cubic Zn₃Sb₂ in Pn3̄m was studied in DFT-PBEsol (remark: doubtful), where its density of states within about 0.2 eV of the Fermi level equals 0.250 states/eV per atom.

monoclinic NiCu₅ in C2/m (ε_biax = +2% in the (001) plane, all other strains zero) was studied in PET-OMAD-S (machine-learned potential), where its energy relative to the unstrained cell equals 10.01 meV/atom and its mean in-plane stress, positive in tension equals 6.863 GPa.